compound & symmetry & case & theory & remark & result \\
\hline
Ba1 Cu3 O5 Sr1 & C2/m, monoclinic & C2/m atomic arrangement with 100% mixed pairs & r2SCAN & - & density of states within about 0.4 eV of the Fermi level 0.257 states/eV per atom; energy relative to the Amm2 order 1.052 meV/atom \\
Mn4 V1 W1 & P$\bar{3}$m1, trigonal & - & r2SCAN & - & density of states within about 0.4 eV of the Fermi level 1.313 states/eV per atom; shear modulus (Hill average) 95.31 GPa; Young's modulus (Hill average) 258.3 GPa; elastic constant C11 437.1 GPa; elastic constant C12 243.7 GPa; elastic constant C13 211.8 GPa \\
C26H12Br4FeO2S12 & C2/c & -2% biaxial strain in the (001) plane & r2SCAN & - & density of states within about 0.4 eV of the Fermi level 0.101 states/eV per atom; spin polarisation near the Fermi level -31.16 %; largest spin moment on one atom 3.837 μB \\
Al2 Co1 Fe1 & I4$_1$/amd, tetragonal & - & BEEF-vdW & - & density of states within about 0.4 eV of the Fermi level 0.759 states/eV per atom; spin polarisation near the Fermi level -37.29 %; largest spin moment on one atom 0.480 μB \\
Hf3 Si4 Ta4 Ti1 & Amm2, orthorhombic & +1% equibiaxial strain in (001) & PBEsol & - & density of states within about 0.4 eV of the Fermi level 0.543 states/eV per atom; energy relative to the unstrained cell 3.849 meV/atom; mean in-plane stress, positive in tension 3.593 GPa \\
Cu3 Pt1 Ru1 Ta1 & Cm, monoclinic & Cm atomic arrangement with 42% mixed pairs & HISS & - & density of states within about 0.4 eV of the Fermi level 0.473 states/eV per atom \\
Nb1 O12 P6 & R$\bar{3}$, rhombohedral & -1.2% equibiaxial strain in (0001) & rev-vdW-DF2 & - & density of states within about 0.4 eV of the Fermi level 0.266 states/eV per atom; energy relative to the unstrained cell 0.986 meV/atom; mean in-plane stress, positive in tension -0.581 GPa \\
YCu2Bi2Te2O4 & I4/mmm & - & r²SCAN+D3(BJ) & - & density of states within about 0.4 eV of the Fermi level 0.159 states/eV per atom \\
Pb3 Ti5 & P6$_3$/mcm, hexagonal & - & HSE06 & - & density of states within about 0.4 eV of the Fermi level 0.519 states/eV per atom \\
Ge4 Ni3 Pt1 Rh4 & P$\bar{4}$3m, cubic & under 9 GPa pressure & HSE06 & - & density of states within about 0.4 eV of the Fermi level 0.331 states/eV per atom \\
Mn4 Nb1 W1 & P$\bar{3}$m1, trigonal & +3% equibiaxial strain in (0001) & vdW-DF3-opt1 & doubtful: the average over energy may be far from the value at the Fermi level itself, and can even change the other way & density of states within about 0.4 eV of the Fermi level 1.470 states/eV per atom \\
Al2 Cu3 Ti1 & P6$_3$/mmc, hexagonal & - & optB88-vdW & - & density of states within about 0.4 eV of the Fermi level 0.479 states/eV per atom \\
Co3 Mo2 Ru7 & Pm, monoclinic & shear strain of +2.25% between the [100] and [010] directions & HSE06 & - & density of states within about 0.4 eV of the Fermi level 0.556 states/eV per atom; spin polarisation near the Fermi level -3.28 %; largest spin moment on one atom 2.086 μB \\
Hf3 Pt1 Se8 & P$\bar{3}$m1, trigonal & -3% equibiaxial strain in (0001) & rev-vdW-DF2 & - & density of states within about 0.4 eV of the Fermi level 0.168 states/eV per atom; energy relative to the unstrained cell 21.23 meV/atom; mean in-plane stress, positive in tension -4.594 GPa \\
Nb8Sn3AuC4 & Imm2 & - & SG4 & - & density of states within about 0.4 eV of the Fermi level 0.507 states/eV per atom \\
GdMoO4 & I41/amd & - & PBEsol+U & - & density of states within about 0.4 eV of the Fermi level 0.512 states/eV per atom; spin polarisation near the Fermi level 61.17 %; largest spin moment on one atom 6.885 μB \\
Ga6 La3 Sc1 Ti5 & F222, orthorhombic & - & r2SCAN & - & density of states within about 0.4 eV of the Fermi level 0.853 states/eV per atom; spin polarisation near the Fermi level 11.82 %; largest spin moment on one atom 0.900 μB \\
Al12 Mo1 Nb2 & Cm, monoclinic & -1% [010] uniaxial strain & PBEsol & - & density of states within about 0.4 eV of the Fermi level 0.462 states/eV per atom; energy relative to the unstrained cell 1.061 meV/atom; uniaxial stress, positive in tension -1.887 GPa \\
Hg1 Pb2 Sn3 Te6 & C2/m, monoclinic & - & TM & - & density of states within about 0.4 eV of the Fermi level 0.307 states/eV per atom \\
C3 S2 Ti6 & C2/m, monoclinic & - & LDA & - & density of states within about 0.4 eV of the Fermi level 0.531 states/eV per atom \\
Ga6 Ta5 & Cmmm, orthorhombic & under 20 GPa pressure & r2SCAN & - & density of states within about 0.4 eV of the Fermi level 0.375 states/eV per atom \\
TaNb2Mo2W6 & Cm & - & HSE03 & - & density of states within about 0.4 eV of the Fermi level 0.383 states/eV per atom \\
Mo2Re2S5TeSe2 & Pm & +0.5% uniaxial strain along [100] & r2SCAN & - & density of states within about 0.4 eV of the Fermi level 0.416 states/eV per atom \\
ZnZr3C2 & P63/mmc & - & PBEsol & - & density of states within about 0.4 eV of the Fermi level 0.539 states/eV per atom \\
δ-MoN & P63mc & - & SOGGA & - & density of states within about 0.4 eV of the Fermi level 0.394 states/eV per atom \\
Nb4Se3S5 & Cm & Cm order with 58% unlike pairs & HISS & - & density of states within about 0.4 eV of the Fermi level 0.412 states/eV per atom \\
P4 Te3 & R$\bar{3}$m, rhombohedral & fixed Te$_3$As$_4$ cell & BEEF-vdW & doubtful: a control may not isolate what it is meant to, or may not be quite as described & density of states within about 0.4 eV of the Fermi level 0.320 states/eV per atom \\
Ag3 Au4 Cd1 In1 & P1, triclinic & - & r2SCAN & - & density of states within about 0.4 eV of the Fermi level 0.275 states/eV per atom \\
S6 Sn1 Ta2 & P1, triclinic & ordered variant in P1 & r²SCAN+D3(BJ) & - & density of states within about 0.4 eV of the Fermi level 0.298 states/eV per atom; energy relative to the C2/m order 27.75 meV/atom \\
B2 Co1 Pd1 & P2$_1$/c, monoclinic & +1% [010] uniaxial strain & r2SCAN & - & density of states within about 0.4 eV of the Fermi level 0.453 states/eV per atom \\
Se5 Ta1 & Cmcm, orthorhombic & under 1.5 GPa pressure & r²SCAN-L & - & density of states within about 0.4 eV of the Fermi level 0.361 states/eV per atom \\
Ag1 Mg1 Y2 & I$\bar{4}$m2, tetragonal & - & r2SCAN & - & density of states within about 0.4 eV of the Fermi level 0.911 states/eV per atom; energy relative to the P4mm order 13.30 meV/atom \\